Calculated properties

formula; space group; case; theory; result
Ca2P; R-3m; -; r2SCAN+D3(BJ); "electronic density of states near the Fermi level (within about 0.4 eV) 0.470 states/eV per atom; maximum zone-centre phonon frequency ω_max of the modelled cell 296.8 cm-1"
Zr₂TaCN; C2; keeping the Zr₂VCN lattice; HSE06; computed band-gap energy 0.00 eV
WSSe; R3m; ε_biax = +1.5% in the (0001) plane, all other strains zero; BEEF-vdW; frequency of the lowest Γ-point optical mode (negative values denote imaginary frequencies) 192.3 cm-1
La₂O₂BrI; P4mm; -; rVV10; average volume per atom 24.3 Å^3/atom
TiCo₅S₆; P-31m; -; PET-OMat-S (machine-learned potential); Debye temperature from elastic constants 358.5 K
KGaSe₂; I-42d; -; PET-MAD-S 1.6 (machine-learned potential); average volume per atom 28.9 Å^3/atom
Ac₄SeS₃Br₄; I-42m; -; PBEsol; average volume per atom 31.3 Å^3/atom
FrRbTiCl6; F-43m; on the lattice of FrCsTiCl6; DD-r2SCANH; computed smallest valence-to-conduction band gap at the same k-point 5.395 eV
Ni₂BiPO₇; Cm; keeping the Ni₂VPO₇ lattice; PBEsol; magnetic moment per atom 0.36 μB/atom
Si2Se3; R-3m; -; LDA; bulk elastic modulus 41 GPa
Mo₃Sb; Pm-3n; -; r2SCAN; heat of formation 0.10 eV atom⁻¹
aluminum monoxycarbide; R-3m; at 12 GPa; PET-OMAD-S+D3(BJ) (machine-learned potential); "directionally averaged lattice thermal conductivity κL at 300 K 32.67 W/mK; basal-plane (⊥ c) lattice thermal conductivity at T = 300 K 35.86 W/mK; phonon thermal conductivity along the c-axis at 300 K 26.30 W/mK; mean phonon thermal conductivity κph at 300 K, excluding phonon-isotope scattering 32.72 W/mK"
In₂BN₂P; Imm2; -; PBEsol; heat of formation -0.18 eV atom⁻¹
Au₅Ag; P-62m; under +0.75% shear between [0001] and [11-20]; r2SCAN; computed band-gap energy 0.00 eV
CsCdAs; P4/nmm; -; PBEsol; bulk elastic modulus 21 GPa
Rb₂Pt; Fm-3m; -; LAK; computed smallest valence-to-conduction band gap at the same k-point 1.623 eV
TaZn₂; I4/mmm; -; r2SCAN; "electronic density of states near the Fermi level (within about 0.2 eV) 0.281 states/eV per atom; ⟨vF⟩ 7.380 10⁵ m/s; free-carrier plasma energy averaged over all directions 5.478 eV; bare in-plane plasma frequency ωp,ab 6.249 eV; c-axis Drude plasma frequency 3.453 eV; directionally averaged resistivity–mean free path product 13.36 10⁻¹⁶ Ω m²"
CaNiC₂; Amm2; -; r2SCAN; average volume per atom 12.4 Å^3/atom
Ca₂AuAl₇; P4mm; -; PET-OMAD-S (machine-learned potential); heat of formation -0.34 eV atom⁻¹
WF3; C2/m; +2.4% biaxial strain in the (001) plane; HISS; computed smallest valence-to-conduction band gap at the same k-point 1.319 eV
Sr3VBiO8; R3m; -; r2SCAN; average electron effective mass 0.40 m_0
LaYMn₂Ru₂P₄; C222; -; HSE06; average volume per atom 15.5 Å^3/atom
CrFe₂Ir₉; P-3m1; -; HSE06; heat of formation -0.16 eV atom⁻¹
YAu₂Mg₂; I4/mmm; keeping the YAu₂Al₂ lattice; r2SCAN; "electronic density of states near the Fermi level (within about 0.2 eV) 0.506 states/eV per atom; free-carrier plasma energy averaged over all directions 6.335 eV; bare in-plane plasma frequency ωp,ab 6.537 eV; c-axis Drude plasma frequency 5.910 eV; directionally averaged resistivity–mean free path product 9.596 10⁻¹⁶ Ω m²; in-plane ρ0 × λ (⊥ c) 8.695 10⁻¹⁶ Ω m²"